When an O atom (bonded to 2 In and 1 Ga; to 3 In and 1 Ga without the defect; 2.29 Å from the defect) at an O vacancy (charge 0; the missing O was bonded to 1 In and 2 Ga; nearest metals Ga at 1.7 Å, In at 2.0 Å, Ga at 2.1 Å, Ga at 3.0 Å and Zn at 3.3 Å) in amorphous InGaZnO4 (cooled at 270 K/ps) is calculated with r2SCAN (remark: such values missed their lab check; a learned potential made the glass), the C_Q(¹⁷O) is 4.09 MHz and the quadrupolar asymmetry parameter η<sub>Q</sub> is 0.42.